DFT results

* ZnMgNF(11-20) slab (space group P-6m2, hexagonal), 7.0 Å film: LAK calculated direct gap E<sub>g</sub>,dir 1.829 eV
* GaAuO<sub>3</sub>(010) slab (space group Cc, monoclinic), 18.8 Å film: HSE06@PBE calculated direct gap E<sub>g</sub>,dir 2.730 eV
* zinc-blende CdTe(110) slab, 20.6 Å film: DFT (PBE) calculated direct gap E<sub>g</sub>,dir 1.055 eV; vs experiment: bulk CdTe (F-43m): band gap 1.44 eV (298 K)
* BiSbTe<sub>3</sub> (space group P2<sub>1</sub>/m, monoclinic), 2D slab, 2 layers: DFT-LDA calculated direct gap E<sub>g</sub>,dir 0.477 eV
* AlB<sub>3</sub>N<sub>3</sub>P(010) slab (space group Cm, monoclinic), 7.0 Å film: HSE06@PBE calculated direct gap E<sub>g</sub>,dir 2.136 eV
* ScYN<sub>2</sub>(110) slab (space group P4/mmm, tetragonal), 14.2 Å film: HSE06 hybrid DFT calculated direct gap E<sub>g</sub>,dir 1.056 eV
* BO<sub>2</sub>N (space group Pmm2, orthorhombic): HSE06@PBE calculated direct gap E<sub>g</sub>,dir 2.453 eV
* orthorhombic ZnGeN<sub>2</sub> (space group Pna2<sub>1</sub>, orthorhombic): HSE06@PBE calculated direct gap E<sub>g</sub>,dir 2.933 eV; vs experiment: band gap 3.2 eV